diffusion Monte Carlo on cohesion (with LDA's fixed nodes, against r2SCAN) gives SiP2O7 (space group R-3) a cohesive energy correction ΔE_coh from diffusion quantum Monte Carlo of 0.00 eV per atom.

diffusion Monte Carlo on cohesion (with LDA's fixed nodes, against r2SCAN+rVV10) predicts that Sr3(AsO4)2 (space group R-3m) has a cohesive energy correction ΔE_coh from diffusion quantum Monte Carlo of -0.12 eV per atom.

diffusion Monte Carlo on cohesion (with LDA's fixed nodes, against r2SCAN) predicts that Zr2SbON3 (space group P-3m1) has a cohesive energy correction ΔE_coh from diffusion quantum Monte Carlo of 0.13 eV per atom.

diffusion Monte Carlo on cohesion (with LDA's fixed nodes, against r2SCAN) gives Sr3Al2P4 (space group C2/c) a cohesive energy correction ΔE_coh from diffusion quantum Monte Carlo of -0.10 eV per atom.

diffusion Monte Carlo on cohesion (with LDA's fixed nodes, against r2SCAN) gives Sr3SiO5 (space group P4/ncc) a cohesive energy correction ΔE_coh from diffusion quantum Monte Carlo of -0.09 eV per atom.

diffusion Monte Carlo on cohesion (with LDA's fixed nodes, against r2SCAN) predicts that Be3P2 (triberyllium diphosphide) (space group P42/nmc) has a cohesive energy correction ΔE_coh from diffusion quantum Monte Carlo of -0.30 eV per atom.

diffusion Monte Carlo on cohesion (with LDA's fixed nodes, against r2SCAN) gives SrBr2 (strontium dibromide) (space group P42/mnm) a cohesive energy correction ΔE_coh from diffusion quantum Monte Carlo of 0.06 eV per atom.

diffusion Monte Carlo on cohesion (with LDA's fixed nodes, against r2SCAN) gives Cs3SiTe3 (space group C2/m) a cohesive energy correction ΔE_coh from diffusion quantum Monte Carlo of 0.13 eV per atom.

diffusion Monte Carlo on cohesion (with LDA's fixed nodes, against r2SCAN) predicts that MgTe (magnesium telluride) (space group F-43m) has a cohesive energy correction ΔE_coh from diffusion quantum Monte Carlo of 0.05 eV per atom.

diffusion Monte Carlo on cohesion (with LDA's fixed nodes, against r2SCAN) gives Cs4(CN)Br3 (space group R3m) a cohesive energy correction ΔE_coh from diffusion quantum Monte Carlo of 0.12 eV per atom.

diffusion Monte Carlo on cohesion (with LDA's fixed nodes, against r2SCAN+rVV10) predicts that MgBe8C3N2 (space group P-3m1) has a cohesive energy correction ΔE_coh from diffusion quantum Monte Carlo of -0.36 eV per atom.

diffusion Monte Carlo on cohesion (with LDA's fixed nodes, against r2SCAN) gives MgO (magnesia) a cohesive energy correction ΔE_coh from diffusion quantum Monte Carlo of -0.12 eV per atom.